First-principles data

one Si atom on suspended single-layer hexagonal BN containing a one-ring (six-atom) vacancy with 6 edge atoms each passivated by a single H by r2SCAN+rVV10 (remark: not checked against measurements) -> further energy gain over its best ordinary site (at a site where it displaces an atom of the sheet, at coarser settings) 0.78 eV